DFT results

- Hf in place of one Nb atom 2.2 Å below the Nb(110) surface: r2SCAN+rVV10 on rescaled rev-vdW-DF2 geometries (remark: the same calculation in rev-vdW-DF2 missed its lab check on pure metals) substitution energy of Hf for Nb relative to bulk Hf and bulk Nb 0.25 eV, segregation energy E$_{seg}$ with respect to the same type of site at a depth of 4.6 Å (negative if this site is favoured) 0.01 eV
- the reaction CuCl* + Al* → AlCl* + Cu* on Al-terminated θ-CuAl2(001): optB88-vdW//rev-vdW-DF2 (remark: this method puts whole depositions too far uphill; the surface itself rearranges) reaction energy with each species adsorbed separately 0.24 eV
- the gas-phase ligand exchange MoO2Br2 + Si2H6 → MoH(O)2Br + SiH3SiH2Br: PW6B95-D3(BJ)//ωB97X-D3(BJ) (remark: not checked against measurements) enthalpy barrier at 298 K with respect to the free reactants on the singlet potential energy surface 102.8 kJ mol⁻¹
- clean (111) facet of Cu, reaction Ru(tmm)(CO)3 → Ru(tmm)(CO)2* + CO* (Ru(tmm)(CO)3 = tricarbonyl(trimethylenemethane)ruthenium) at a full inhibitor layer of acetylacetone (enol) (bound by Hacac → C5H7O2* + ½ H2; 2.7 per nm²), 1.48 nm² of surface per supercell: r2SCAN+rVV10 (remark: the inhibitors move aside, over an unknown barrier) reacting Ru···C separation at the transition state 2.48 Å, reacting Ru···Cu separation at the transition state 2.80 Å, reacting C···Cu separation at the transition state 1.91 Å